DFT results

compound	symmetry	theory	remark	energy of mixing ΔE_mix (reference states: WN and VN, both in space group P-6m2) [meV/atom]
VWN2	P-62m, no. 189	LDA	doubtful: the cell and its end members may not have kept one structure	-105.5